First-principles data

Q: What does r2SCAN meta-GGA give for Zr<sub>11</sub>Ni<sub>4</sub>Au<sub>9</sub> (Cmmm)?
A: The NN Zr–Ni separation is 2.64 Å, the NN Ni–Au separation is 2.75 Å and the NN Zr–Au separation is 2.85 Å.

Q: What does r2SCAN+U give for Ca<sub>3</sub>FeAlSi<sub>3</sub>O<sub>12</sub> (Ia-3)?
A: The NN Si–O separation is 1.65 Å, the NN Al–O separation is 1.94 Å, the NN Fe–O separation is 2.02 Å and the NN Ca–O separation is 2.34 Å.

Q: What does r2SCAN meta-GGA give for UScTc<sub>2</sub> (P4/mmm)?
A: The NN U–Tc separation is 2.76 Å and the NN Sc–Tc separation is 2.96 Å.

Q: What does r2SCAN meta-GGA give for Zr<sub>6</sub>Co<sub>2</sub>In (Immm)?
A: The shortest Co–Co distance is 2.52 Å, the NN Zr–Co separation is 2.54 Å and the NN Zr–In separation is 2.93 Å.

Task: estimate the r2SCAN+rVV10 result for SrLaPd<sub>2</sub>Sb<sub>2</sub> (P6<sub>3</sub>/mmc).
Answer: NN Pd–Sb separation 2.63 Å, NN La–Sb separation 3.35 Å and NN Sr–Pd separation 3.44 Å

Q: What does r2SCAN+rVV10 give for SrMnGe (P4/nmm)?
A: The NN Mn–Ge separation is 2.66 Å and the NN Sr–Ge separation is 3.24 Å.

Task: estimate the r2SCAN+U result for KLaPuCl6 (P-31c).
Answer: NN La–Cl separation 2.81 Å, NN Pu–Cl separation 2.86 Å and NN K–Cl separation 3.17 Å

Q: What does r2SCAN meta-GGA give for Ta<sub>5</sub>Sb<sub>4</sub> (I4/m)?
A: The NN Ta–Sb separation is 2.79 Å and the shortest Ta–Ta distance is 2.94 Å.

Q: What does r2SCAN meta-GGA give for Sc<sub>2</sub>V<sub>4</sub>Ga<sub>3</sub>N<sub>3</sub> (C2/c)?
A: The NN V–N separation is 1.99 Å, the NN Sc–N separation is 2.20 Å and the shortest Ga–Ga distance is 2.64 Å.

Q: What does r2SCAN meta-GGA give for Y3Mg3RhPdCu (P-6)?
A: The NN Mg–Cu separation is 2.68 Å, the NN Mg–Pd separation is 2.88 Å, the NN Mg–Rh separation is 2.89 Å and the NN Y–Rh separation is 2.94 Å.

Q: What does r2SCAN meta-GGA give for Sr<sub>6</sub>CaSn<sub>3</sub>N<sub>2</sub> (Cmmm)?
A: The NN Sr–N separation is 2.44 Å, the NN Ca–N separation is 2.50 Å, the shortest Sn–Sn distance is 3.25 Å and the NN Sr–Sn separation is 3.49 Å.

Task: estimate the r2SCAN+U result for CaCr<sub>2</sub>(PO<sub>4</sub>)<sub>2</sub> (P-1).
Answer: NN P–O separation 1.50 Å, NN Cr–O separation 2.00 Å and NN Ca–O separation 2.27 Å

Task: estimate the r2SCAN meta-GGA result for Sr<sub>2</sub>HgIrO<sub>6</sub> (R-3).
Answer: NN Ir–O separation 1.93 Å, NN Hg–O separation 2.33 Å and NN Sr–O separation 2.47 Å

Task: estimate the r2SCAN+U+rVV10 result for NaScVBr6 (P-31c).
Answer: NN V–Br separation 2.64 Å, NN Sc–Br separation 2.65 Å and NN Na–Br separation 2.93 Å

Q: What does r2SCAN meta-GGA give for CsFeAlH<sub>6</sub> (P312)?
A: The NN Fe–H separation is 1.58 Å, the NN Al–H separation is 1.80 Å and the NN Cs–H separation is 2.79 Å.

Q: What does r2SCAN meta-GGA give for AuAl (Pnma)?
A: The NN Au–Al separation is 2.59 Å.